Formula, Space group, Functional, V/N [A^3/atom]
TiSrCsBr6, P1, r²SCAN+U+rVV10, 32.8
Pt3YB, P4mm, r2SCAN meta-GGA, 15.8
Ir5Hf2Ge, Pbam, r2SCAN meta-GGA, 15.4
Fe4TmSi2, Pnnm, r2SCAN meta-GGA, 13.9
C3H5N2O4PZn, P2_1/c, r²SCAN+rVV10, 10.3
HfPuCl6, C2/m, r²SCAN+rVV10, 27.4
Ca3Co8B6, Fmmm, r2SCAN meta-GGA, 11.0
Y2Co17C, C2/m, r2SCAN meta-GGA, 12.2
Pa2In2Se5, Cmce, r²SCAN+rVV10, 27.4
CuMn2Se4, Fd-3m, r2SCAN meta-GGA, 20.4
AlLaCa2N, P4/mmm, r2SCAN meta-GGA, 24.5
RhRu2Y3, P4/mmm, r2SCAN meta-GGA, 19.6
SnAg2Sc, Pmmn, r2SCAN meta-GGA, 20.1
Zn2Ag4Y3, Amm2, r2SCAN meta-GGA, 21.2
RbKIrF6, P312, r2SCAN meta-GGA, 20.2
Pt4Pd3Mo, I4/mmm, r2SCAN meta-GGA, 15.1